Relaxed structures from a DFT study of these cases:
- an O vacancy with added NH near the interface of orthorhombic HfO2(100) on amorphous SiO2
- an O vacancy near the interface of orthorhombic HfO2(100) on amorphous SiO2

They can include metastable forms and reference structures, such as a clean host or a free molecule. Learned potentials proposed many of the starting structures, and made any amorphous part.

A periodic cell (HHf50NO173Si37, charge +2), relaxed in r2SCAN:
262
Lattice="11.2608 0 0 0.0512 11.2991 0 0 0 25.829" pbc="T T T"
O 9.623 7.964 0.012
O 11.161 10.22 0.024
O 6.705 1.05 0.142
O 2.843 6.011 0.163
O 4.921 7.645 0.202
O 9.263 1.868 0.29
O 0.31 6.736 0.334
O 7.221 8.822 0.265
O 2.441 10.91 0.389
O 4.832 4.096 0.453
Hf 2.42 1.818 0.92
Hf 9.073 4.078 0.931
Hf 1.07 4.923 0.921
Hf 3.534 9.28 1.071
Hf 4.61 5.868 1.237
Hf 11.248 8.562 1.163
Hf 6.81 10.664 1.248
Hf 10.431 0.586 1.424
Hf 5.885 2.749 1.355
Hf 8.188 7.354 1.39
O 4.231 1.541 1.786
O 10.865 3.642 1.84
O 8.765 10.664 1.753
O 6.545 6.137 1.868
O 1.843 8.39 1.894
O 7.693 3.274 2.421
O 2.031 3.363 2.427
O 5.333 10.024 2.41
O 0.958 1.054 2.468
O 9.903 7.862 2.541
O 8.865 5.546 2.56
O 4.158 7.853 2.624
O 6.488 0.974 2.728
O 3.278 5.532 2.664
O 11.006 10.158 2.679
O 0.744 6.05 2.944
O 7.49 8.583 3.001
O 3.024 10.624 3.047
O 9.783 1.567 3.136
O 5.321 3.882 3.079
Hf 4.607 0.469 3.588
Hf 0.284 2.789 3.592
Hf 7.039 5.04 3.611
Hf 2.423 7.255 3.576
Hf 9.25 9.615 3.689
Hf 5.632 8.519 3.933
Hf 7.94 1.756 4.007
Hf 3.434 4.001 3.981
Hf 10.276 6.234 3.976
Hf 1.265 10.796 3.977
O 3.474 1.894 4.472
O 10.307 4.16 4.521
O 5.809 6.447 4.465
O 1.246 8.696 4.495
O 8.082 10.999 4.544
O 9.543 8.025 5.025
O 5.05 10.273 5.028
O 0.511 1.243 5.072
O 7.296 3.5 5.061
O 2.747 5.752 5.095
O 1.675 3.484 5.195
O 8.437 5.755 5.168
O 3.926 8.005 5.219
O 6.167 1.236 5.303
O 10.676 10.292 5.287
O 4.658 4.181 5.722
O 0.162 6.445 5.721
O 6.921 8.742 5.68
O 9.131 1.941 5.811
O 2.433 10.98 5.756
Hf 9.087 4.013 6.237
Hf 4.577 6.27 6.212
Hf 0.092 8.536 6.234
Hf 6.846 10.792 6.25
Hf 2.307 1.741 6.256
Hf 8.098 7.343 6.524
Hf 10.341 0.557 6.638
Hf 5.849 2.808 6.613
Hf 1.38 5.056 6.597
Hf 3.646 9.581 6.575
O 6.41 6.145 7.085
O 1.93 8.431 7.104
O 4.142 1.637 7.157
O 10.899 3.877 7.186
O 8.648 10.717 7.208
O 3.174 5.573 7.646
O 9.87 7.872 7.593
O 0.859 1.067 7.7
O 7.639 3.356 7.719
O 5.412 10.13 7.656
O 8.761 5.59 7.765
O 4.298 7.873 7.808
O 2.009 3.32 7.854
O 11.022 10.11 7.876
O 6.519 1.074 7.953
O 0.795 6.17 8.322
O 7.519 8.447 8.309
O 5.288 3.881 8.397
O 3.082 10.657 8.399
O 9.752 1.624 8.559
Hf 6.942 5.149 8.849
Hf 2.535 7.344 8.806
Hf 4.741 0.546 8.906
Hf 0.212 2.815 8.905
Hf 9.21 9.591 8.854
Hf 10.184 6.274 9.074
Hf 3.459 3.996 9.222
Hf 5.697 8.601 9.23
Hf 1.251 10.737 9.21
Hf 7.834 1.929 9.313
O 5.698 6.516 9.663
O 1.29 8.683 9.653
O 3.548 1.918 9.803
O 10.278 4.224 9.816
O 9.596 7.993 10.122
O 8.31 11.171 10.069
O 2.748 5.755 10.18
O 0.53 1.188 10.337
O 8.398 5.857 10.336
O 5.202 10.36 10.309
O 7.211 3.692 10.419
O 1.667 3.442 10.498
O 3.901 8.104 10.49
O 10.753 10.172 10.464
O 6.153 1.359 10.595
O 11.282 6.416 10.943
O 7.073 8.916 10.857
O 4.576 4.207 11.045
O 2.472 10.914 11.079
O 8.914 2.179 11.18
Hf 9.983 0.537 11.348
Hf 2.383 1.608 11.436
Hf 4.462 6.315 11.403
Hf 0.155 8.395 11.37
Hf 9.016 4.219 11.502
Hf 6.777 10.868 11.598
Hf 1.294 5.118 11.706
Hf 8.209 7.465 11.702
Hf 5.896 3.032 12.135
O 6.374 6.329 12.125
Hf 3.468 9.461 12.208
O 1.839 8.331 12.266
O 10.926 3.679 12.355
O 3.923 1.435 12.739
O 2.897 5.968 12.707
O 9.789 8.349 12.698
O 8.901 10.702 12.701
O 8.854 5.809 12.931
O 5.189 10.459 13.047
O 10.888 0.744 13.095
O 6.415 1.232 13.14
O 4.63 7.749 13.134
N 0.913 1.339 13.169
O 2.081 3.508 13.189
O 7.508 3.845 13.202
O 7.283 8.318 13.38
Si 0.515 3.004 13.544
Si 6.127 7.244 13.52
O 0.665 5.737 13.585
Si 4.994 0.65 13.729
O 4.734 3.758 13.664
Si 9.683 9.631 13.739
H 1.406 0.852 13.927
O 2.651 10.118 13.948
Si 7.886 5.189 14.13
O 0.043 9.608 14.09
Si 2.066 6.278 14.153
Si 3.304 3.816 14.373
O 6.577 6.09 14.594
O 1.977 7.703 14.845
Si 1.534 9.27 14.755
O 11.118 3.062 14.961
O 2.867 5.203 15.087
O 8.858 9.625 15.106
O 4.793 0.881 15.324
O 2.905 2.587 15.37
O 8.782 5.068 15.458
O 0.297 0.572 15.935
Si 10.986 2.042 16.216
Si 4.103 2.019 16.311
O 1.457 9.644 16.334
O 9.569 7.472 16.379
O 9.417 1.885 16.527
O 4.998 3.372 16.516
Si 9.062 9.005 16.596
Si 9.404 5.897 16.726
Si 0.409 10.646 17.023
O 10.78 5.161 17.154
O 7.423 3.322 17.301
O 10.235 9.905 17.272
O 0.53 2.756 17.409
O 7.656 9.086 17.422
O 3.648 1.527 17.787
Si 8.601 2.385 17.831
Si 5.959 3.783 17.761
O 8.52 5.785 18.047
Si 11.023 3.939 18.207
O 5.994 5.343 18.207
O 0.895 11.293 18.42
O 7.972 1.11 18.58
O 9.633 3.261 18.735
Si 6.986 8.968 18.921
O 5.504 2.866 19.004
Si 7.283 5.941 19.043
O 5.366 9.078 19.151
Si 4.207 1.947 19.285
O 0.698 4.368 19.409
O 7.282 7.486 19.466
O 1.273 6.953 19.698
O 7.691 10.098 19.83
O 9.955 0.071 19.905
Si 8.375 0.229 19.873
Si 0.281 10.971 19.89
O 0.419 9.384 20.04
O 4.671 0.62 20.055
O 3.249 2.747 20.339
O 7.469 5.085 20.395
Si 1.185 5.502 20.408
O 2.985 8.865 20.417
Si 1.47 8.305 20.57
Si 4.597 8.847 20.584
O 2.653 5.189 20.971
O 0.951 0.467 21.084
O 7.979 1.047 21.182
O 5.089 4.374 21.201
O 5.056 7.479 21.324
Si 3.567 3.954 21.414
Si 4.67 0.255 21.641
O 5.056 9.986 21.647
Si 6.586 4.672 21.685
O 0.165 5.568 21.663
O 1.008 8.006 22.103
O 3.242 0.502 22.299
O 7.239 3.349 22.318
Si 7.227 1.746 22.389
Si 1.667 0.685 22.501
O 5.726 1.156 22.466
O 6.481 5.855 22.788
Si 0.41 6.669 22.821
Si 5.406 7.065 22.849
O 3.375 3.678 23.008
O 1.368 2.151 23.126
O 4.059 6.686 23.65
O 1.245 10.897 23.628
O 8.063 1.396 23.742
O 10.308 6.772 23.671
O 6.112 8.275 23.694
O 1.569 6.24 23.848
Si 2.509 2.841 24.089
Si 2.789 6.956 24.641
O 3.31 1.724 24.927
Si 7.896 1.894 25.239
Si 10.119 6.412 25.246
O 2.615 8.482 25.16
Si 5.849 8.688 25.21
Si 1.148 11.061 25.213
O 1.877 3.562 25.463
O 10.622 4.753 25.49
O 7.403 3.391 25.621
O 5.182 10.106 25.632
O 0.59 1.225 25.763
O 8.582 5.86 25.799

A periodic cell (HHf50NO173Si37, charge +2), relaxed in r2SCAN:
262
Lattice="11.2608 0 0 0.0512 11.2991 0 0 0 25.829" pbc="T T T"
O 11.163 10.212 0.016
O 2.848 6.006 0.149
O 6.692 1.054 0.172
O 4.93 7.641 0.199
O 9.257 1.883 0.328
O 0.321 6.735 0.316
O 7.228 8.823 0.263
O 2.44 10.903 0.381
O 4.816 4.088 0.462
Hf 2.414 1.813 0.921
Hf 9.075 4.084 0.947
Hf 1.075 4.925 0.928
Hf 3.534 9.271 1.058
Hf 4.606 5.866 1.238
Hf 11.245 8.555 1.156
Hf 6.805 10.656 1.258
Hf 10.431 0.578 1.427
Hf 5.872 2.751 1.374
Hf 8.186 7.348 1.38
O 4.221 1.536 1.794
O 10.867 3.649 1.85
O 8.763 10.663 1.754
O 6.545 6.126 1.863
O 1.843 8.385 1.881
O 7.688 3.271 2.438
O 2.026 3.352 2.431
O 5.32 10.018 2.409
O 0.954 1.047 2.468
O 9.895 7.858 2.531
O 8.861 5.544 2.559
O 4.156 7.842 2.615
O 6.478 0.966 2.74
O 3.259 5.524 2.652
O 11.002 10.149 2.677
O 0.736 6.054 2.937
O 7.482 8.584 2.992
O 9.782 1.561 3.141
O 5.311 3.884 3.087
O 3.015 10.617 3.052
Hf 4.596 0.463 3.595
Hf 0.277 2.781 3.596
Hf 7.035 5.036 3.615
Hf 2.419 7.254 3.57
Hf 9.245 9.609 3.686
Hf 5.626 8.514 3.931
Hf 7.934 1.752 4.011
Hf 3.421 3.996 3.979
Hf 10.271 6.23 3.973
Hf 1.258 10.789 3.981
O 3.468 1.89 4.479
O 10.303 4.157 4.522
O 5.797 6.443 4.459
O 1.237 8.687 4.491
O 8.079 10.991 4.545
O 9.537 8.017 5.018
O 5.043 10.265 5.031
O 0.504 1.235 5.077
O 7.286 3.496 5.066
O 2.736 5.747 5.088
O 1.668 3.476 5.198
O 8.43 5.748 5.162
O 3.913 8.001 5.211
O 6.159 1.229 5.301
O 10.672 10.281 5.292
O 4.645 4.176 5.721
O 0.155 6.439 5.718
O 6.916 8.733 5.674
O 9.124 1.934 5.81
O 2.425 10.972 5.759
Hf 9.081 4.008 6.237
Hf 4.564 6.265 6.206
Hf 0.086 8.526 6.235
Hf 6.841 10.785 6.245
Hf 2.297 1.732 6.263
Hf 8.095 7.335 6.519
Hf 10.333 0.552 6.644
Hf 5.832 2.801 6.609
Hf 1.368 5.046 6.595
Hf 3.635 9.573 6.578
O 6.402 6.141 7.071
O 1.918 8.431 7.108
O 4.134 1.619 7.16
O 10.896 3.867 7.182
O 8.639 10.703 7.209
O 3.16 5.567 7.643
O 9.864 7.864 7.591
O 0.855 1.054 7.708
O 7.623 3.349 7.712
O 5.409 10.115 7.662
O 8.758 5.582 7.756
O 4.285 7.862 7.797
O 6.513 1.058 7.938
O 2 3.312 7.865
O 11.002 10.103 7.894
O 0.785 6.164 8.313
O 7.513 8.426 8.302
O 5.266 3.884 8.384
O 3.075 10.649 8.406
O 9.75 1.62 8.535
Hf 6.922 5.144 8.829
Hf 2.524 7.326 8.812
Hf 4.747 0.527 8.902
Hf 0.198 2.809 8.912
Hf 9.193 9.574 8.859
Hf 10.185 6.269 9.075
Hf 3.441 4.011 9.226
Hf 5.684 8.581 9.22
Hf 1.235 10.711 9.213
Hf 7.832 1.922 9.294
O 5.668 6.495 9.647
O 1.278 8.662 9.657
O 3.584 1.942 9.796
O 10.252 4.227 9.796
O 9.609 7.991 10.132
O 8.331 11.167 10.055
O 2.72 5.741 10.193
O 8.365 5.874 10.309
O 5.176 10.333 10.325
O 0.535 1.171 10.355
O 7.175 3.681 10.405
O 1.636 3.418 10.515
O 3.897 8.086 10.47
O 10.783 10.159 10.521
O 6.165 1.324 10.572
O 7.082 8.915 10.821
O 11.284 6.392 10.953
O 8.924 2.184 11.117
O 4.568 4.202 11.052
O 2.485 10.912 11.069
Hf 9.964 0.53 11.362
Hf 2.426 1.584 11.379
Hf 4.439 6.297 11.399
Hf 0.17 8.373 11.401
Hf 8.951 4.242 11.464
Hf 6.792 10.851 11.585
Hf 8.208 7.47 11.692
Hf 1.236 5.067 11.789
Hf 5.872 3.014 12.133
O 6.363 6.354 12.102
O 1.882 8.336 12.246
Hf 3.514 9.46 12.173
O 10.805 3.754 12.386
O 8.877 10.629 12.649
O 4.078 1.519 12.658
O 2.889 5.938 12.719
O 9.798 8.282 12.731
O 8.823 5.822 12.912
O 5.211 10.473 13.039
O 10.642 1.133 13.091
O 6.504 1.215 13.136
O 4.618 7.757 13.124
O 2.297 3.544 13.158
O 7.517 3.842 13.185
N 1.572 2.298 13.294
O 7.268 8.346 13.359
Si 11.11 2.598 13.467
Si 6.12 7.26 13.5
O 0.664 5.787 13.621
Si 5.061 0.672 13.701
O 4.852 3.85 13.714
Si 9.673 9.606 13.704
O 0.06 9.72 13.927
O 2.677 10.188 13.876
H 1.968 1.824 14.117
Si 7.871 5.195 14.115
Si 2.071 6.329 14.157
Si 3.43 3.931 14.429
O 6.57 6.109 14.574
Si 1.539 9.352 14.658
O 1.976 7.782 14.791
O 10.773 3.001 14.955
O 2.927 5.307 15.114
O 8.899 9.64 15.097
O 4.819 0.917 15.291
O 2.996 2.693 15.403
O 8.754 5.086 15.453
O 0.245 0.599 15.906
Si 10.865 2.026 16.246
O 1.441 9.702 16.238
Si 4.181 2.052 16.313
O 9.575 7.486 16.347
O 5.095 3.39 16.513
Si 9.08 9.015 16.59
O 9.364 1.743 16.741
Si 9.4 5.916 16.707
Si 0.409 10.672 16.986
O 10.781 5.194 17.134
O 0.502 2.793 17.336
O 10.258 9.901 17.271
O 7.479 3.387 17.393
O 7.675 9.098 17.418
O 3.703 1.554 17.776
Si 5.995 3.832 17.791
Si 8.603 2.423 17.99
O 8.534 5.832 18.043
Si 11.059 3.98 18.183
O 6.004 5.399 18.213
O 0.941 11.296 18.38
O 7.885 1.251 18.815
O 9.694 3.322 18.797
Si 7.012 8.985 18.923
O 5.498 2.927 19.022
Si 7.304 5.975 19.047
O 5.392 9.092 19.158
Si 4.227 1.973 19.289
O 0.795 4.403 19.338
O 7.315 7.512 19.489
O 1.324 6.98 19.686
O 9.989 0.106 19.809
O 7.73 10.105 19.827
Si 8.41 0.229 19.948
Si 0.314 10.991 19.852
O 4.695 0.641 20.048
O 0.448 9.406 20.027
O 3.256 2.753 20.348
O 7.483 5.093 20.382
Si 1.239 5.521 20.379
O 3.012 8.887 20.44
Si 1.493 8.327 20.57
Si 4.626 8.859 20.594
O 2.699 5.208 20.965
O 0.966 0.48 21.063
O 5.117 4.346 21.236
O 5.084 7.486 21.327
O 8.109 0.898 21.359
Si 3.585 3.958 21.426
Si 4.69 0.271 21.635
O 0.199 5.57 21.621
O 5.092 10.005 21.647
Si 6.623 4.655 21.68
O 1.003 8.014 22.091
O 3.257 0.507 22.288
O 7.313 3.323 22.262
O 5.75 1.183 22.446
Si 7.271 1.725 22.421
Si 1.679 0.689 22.488
O 6.514 5.841 22.782
Si 0.423 6.661 22.797
Si 5.434 7.05 22.847
O 3.369 3.686 23.016
O 1.373 2.151 23.118
O 4.085 6.668 23.645
O 1.253 10.902 23.616
O 10.321 6.742 23.654
O 6.133 8.263 23.696
O 8.06 1.412 23.802
O 1.589 6.238 23.819
Si 2.505 2.841 24.092
Si 2.805 6.947 24.624
O 3.305 1.72 24.927
O 2.636 8.474 25.14
Si 10.126 6.402 25.235
Si 5.858 8.684 25.207
Si 1.147 11.059 25.204
Si 7.885 1.905 25.289
O 1.872 3.558 25.467
O 10.625 4.747 25.499
O 5.189 10.102 25.627
O 7.388 3.402 25.653
O 0.584 1.219 25.76
O 8.586 5.855 25.791
O 9.627 7.954 25.826

A periodic cell (HHf50NO173Si37, charge +2), relaxed in r2SCAN:
262
Lattice="11.2608 0 0 0.0512 11.2991 0 0 0 25.829" pbc="T T T"
O 9.62 7.975 0.005
O 11.154 10.228 0.029
O 6.7 1.062 0.136
O 2.838 6.02 0.162
O 4.916 7.652 0.205
O 9.261 1.88 0.287
O 0.306 6.747 0.326
O 7.218 8.833 0.265
O 4.837 4.115 0.435
O 2.437 10.919 0.387
Hf 2.411 1.829 0.916
Hf 9.066 4.091 0.921
Hf 1.066 4.931 0.908
Hf 3.533 9.291 1.069
Hf 4.605 5.876 1.241
Hf 11.241 8.569 1.166
Hf 6.803 10.675 1.241
Hf 5.879 2.764 1.341
Hf 10.424 0.597 1.419
Hf 8.184 7.367 1.387
O 4.226 1.559 1.778
O 10.858 3.658 1.826
O 8.755 10.679 1.752
O 6.539 6.157 1.865
O 1.838 8.406 1.89
O 7.68 3.292 2.409
O 2.022 3.379 2.416
O 5.322 10.037 2.398
O 0.949 1.069 2.453
O 9.892 7.878 2.54
O 8.857 5.561 2.554
O 4.149 7.868 2.625
O 6.478 0.987 2.725
O 3.262 5.548 2.66
O 10.994 10.171 2.679
O 0.733 6.07 2.939
O 7.482 8.601 2.999
O 3.016 10.642 3.034
O 9.771 1.588 3.123
O 5.309 3.911 3.061
Hf 4.596 0.487 3.581
Hf 0.271 2.808 3.581
Hf 7.031 5.059 3.606
Hf 2.412 7.271 3.574
Hf 9.238 9.632 3.69
Hf 5.626 8.534 3.93
Hf 7.929 1.776 4
Hf 3.425 4.019 3.977
Hf 10.268 6.25 3.974
Hf 1.258 10.81 3.967
O 3.468 1.917 4.458
O 10.295 4.18 4.509
O 5.801 6.465 4.464
O 1.24 8.713 4.498
O 8.081 11.022 4.551
O 0.5 1.258 5.037
O 9.533 8.043 5.026
O 5.045 10.29 5.015
O 7.282 3.521 5.052
O 2.736 5.77 5.094
O 1.663 3.505 5.191
O 8.427 5.775 5.168
O 3.918 8.021 5.219
O 6.153 1.259 5.305
O 10.668 10.305 5.291
O 4.652 4.204 5.715
O 0.154 6.467 5.72
O 6.914 8.763 5.68
O 2.436 11.006 5.734
O 9.122 1.97 5.792
Hf 2.282 1.763 6.239
Hf 9.075 4.037 6.234
Hf 4.564 6.284 6.21
Hf 0.08 8.553 6.238
Hf 6.832 10.816 6.254
Hf 8.091 7.365 6.527
Hf 10.321 0.582 6.623
Hf 5.844 2.834 6.613
Hf 1.37 5.077 6.6
Hf 3.637 9.605 6.563
O 6.395 6.168 7.09
O 1.916 8.467 7.115
O 4.118 1.685 7.158
O 10.89 3.914 7.166
O 8.627 10.75 7.232
O 0.834 1.094 7.629
O 9.857 7.899 7.602
O 5.393 10.158 7.639
O 7.62 3.381 7.712
O 3.159 5.595 7.653
O 8.741 5.615 7.766
O 4.282 7.896 7.805
O 1.99 3.345 7.869
O 10.997 10.135 7.89
O 6.511 1.102 7.955
O 0.781 6.197 8.324
O 7.512 8.479 8.309
O 5.255 3.89 8.408
O 3.074 10.709 8.37
O 9.732 1.667 8.511
Hf 2.529 7.351 8.806
Hf 4.69 0.621 8.884
Hf 0.193 2.845 8.895
Hf 6.921 5.163 8.851
Hf 9.197 9.639 8.881
Hf 10.166 6.299 9.073
Hf 5.687 8.608 9.203
Hf 1.252 10.755 9.177
Hf 7.854 1.942 9.316
Hf 3.429 3.991 9.261
O 5.671 6.529 9.656
O 1.294 8.701 9.659
O 10.227 4.252 9.787
O 3.472 1.93 9.869
O 9.597 8.035 10.138
O 0.569 1.181 10.174
O 2.738 5.775 10.205
O 5.164 10.385 10.239
O 8.338 11.205 10.159
O 8.364 5.916 10.337
O 7.217 3.685 10.404
O 6.103 1.398 10.541
O 3.894 8.12 10.505
O 10.761 10.227 10.503
O 1.602 3.475 10.55
O 7.068 8.958 10.836
O 11.27 6.44 10.94
O 4.588 4.234 11.054
O 2.447 10.89 11.103
O 8.987 2.2 11.193
Hf 0.161 8.42 11.346
Hf 10.129 0.617 11.445
Hf 4.463 6.336 11.414
Hf 2.285 1.587 11.54
Hf 8.963 4.275 11.485
Hf 6.655 10.908 11.478
Hf 1.288 5.172 11.739
Hf 8.224 7.533 11.733
Hf 5.833 3.019 12.146
O 6.382 6.402 12.113
Hf 3.422 9.433 12.24
O 1.806 8.287 12.324
O 10.824 3.919 12.397
N 0.344 1.5 12.728
O 4.027 1.484 12.675
O 9.83 8.445 12.721
O 2.946 5.904 12.768
O 8.821 5.871 12.943
O 5.167 10.459 12.982
O 9.533 10.939 13.034
O 6.48 1.181 13.087
O 4.616 7.762 13.14
O 2.01 3.391 13.205
O 7.461 3.892 13.185
O 1.295 0.587 13.34
O 7.27 8.395 13.372
Si 0.373 3.038 13.459
Si 6.125 7.303 13.513
O 0.699 5.77 13.635
Si 5.039 0.639 13.688
O 4.696 3.722 13.687
Si 9.908 9.607 13.892
Si 7.855 5.224 14.126
O 2.806 9.956 14.087
Si 2.123 6.205 14.222
H 1.143 0.546 14.317
O 0.2 9.457 14.346
Si 3.253 3.701 14.381
O 6.566 6.148 14.59
Si 1.711 9.143 14.938
O 11.188 2.98 14.957
O 2.13 7.583 15.01
O 2.828 5.062 15.139
O 8.924 9.525 15.149
O 4.866 0.839 15.289
O 2.929 2.466 15.386
O 8.748 5.059 15.456
O 0.398 0.504 15.906
Si 11.066 1.979 16.219
Si 4.16 1.943 16.306
O 9.501 1.775 16.528
O 5.048 3.297 16.521
O 9.624 7.403 16.457
O 1.633 9.614 16.496
Si 9.13 8.94 16.646
Si 9.42 5.822 16.741
O 10.79 5.048 17.116
Si 0.495 10.598 17.061
O 7.48 3.212 17.286
O 10.33 9.843 17.278
O 0.597 2.697 17.412
O 7.731 9.057 17.473
O 3.716 1.443 17.784
Si 8.657 2.273 17.82
Si 6.022 3.692 17.759
O 8.577 5.684 18.088
Si 11.052 3.862 18.203
O 6.059 5.251 18.209
O 0.82 0.055 18.433
O 8.031 0.991 18.559
O 9.681 3.149 18.733
O 5.57 2.78 19.009
Si 7.026 8.911 18.953
Si 7.326 5.865 19.063
O 5.405 9.026 19.164
Si 4.254 1.885 19.285
O 0.691 4.327 19.415
O 7.315 7.415 19.462
O 1.274 6.911 19.683
Si 8.39 0.165 19.902
O 7.708 10.032 19.893
Si 0.3 10.956 19.904
O 0.492 9.37 19.971
O 10.016 11.291 19.991
O 4.691 0.562 20.076
O 3.289 2.709 20.316
O 7.503 5.038 20.433
Si 1.186 5.465 20.406
O 3.019 8.793 20.403
Si 1.494 8.268 20.542
Si 4.626 8.794 20.59
O 2.659 5.147 20.951
O 0.981 0.445 21.09
O 7.965 1.046 21.161
O 5.105 4.358 21.177
O 5.095 7.431 21.329
Si 3.587 3.922 21.392
Si 4.68 0.201 21.663
Si 6.591 4.637 21.706
O 0.175 5.547 21.667
O 5.054 9.931 21.666
O 0.997 7.998 22.069
O 3.256 0.469 22.319
Si 7.229 1.707 22.399
O 7.215 3.308 22.351
Si 1.683 0.669 22.512
O 5.742 1.09 22.493
O 6.481 5.812 22.817
Si 0.41 6.668 22.81
Si 5.421 7.035 22.865
O 3.397 3.656 22.989
O 1.385 2.142 23.118
O 1.24 10.888 23.633
O 8.081 1.365 23.745
O 4.061 6.682 23.654
O 10.308 6.782 23.66
O 6.13 8.249 23.703
O 1.572 6.254 23.839
Si 2.521 2.841 24.081
Si 2.79 6.965 24.64
O 3.317 1.73 24.93
Si 7.898 1.896 25.232
Si 10.115 6.424 25.237
O 2.618 8.491 25.154
Si 5.848 8.688 25.209
Si 1.142 11.066 25.216
O 1.877 3.572 25.446
O 10.616 4.765 25.476
O 7.404 3.397 25.6
O 5.18 10.11 25.617
O 0.585 1.234 25.752
O 8.577 5.873 25.792
